First-principles data

Task: estimate the SCAN result for YCu4Al8 [Immm].
Answer: DOS within ~0.4 eV of EF 0.256 states/eV per atom

Q: What does DFT-PBEsol give for a neutral Hf vacancy in HfZrC2 [R-3m] (28-atom cell)?
A: The mean outward NN displacement Δr around the defect is 0.117 angstrom and the maximum host-atom displacement Δr_max is 0.118 angstrom.

Task: estimate the DFT (LDA) result for Te_S in MoSSe [P-6m2] (1 in 8).
Answer: ΔE_sub 1.34 eV

Q: What does DFT-PBEsol give for a (100)-oriented slab of GaAlO3 (about 12 Å thick (on the ordered crystal's own axes))?
A: The VBM depth below vacuum is 6.83 eV.